Calculated properties

BEEF-vdW gives a slab cut parallel to the (100) plane of Cu-Al compound CuAl₈ (about 8 Å thick ({110} on the underlying cubic axes), with Ga for the outermost Al) a WF of 4.2 eV.